Calculated properties

Calculations on an In atom (bonded to 5 O; 3.22 Å from the defect) at interstitial H (charge -1; as H on metal; nearest metals In at 1.9 Å, In at 2.0 Å, In at 2.8 Å, Zn at 3.0 Å and In at 3.2 Å) in amorphous In-Zn oxide (In:Zn = 5:1) with r2SCAN (remark: such values missed their lab check, which had only other elements; a learned potential made the glass; usually not the lowest form at this charge; includes a lasting rearrangement of the glass) yield a quadrupole coupling constant C_Q of ¹¹⁵In of -269 MHz and an electric field gradient asymmetry parameter of 0.55.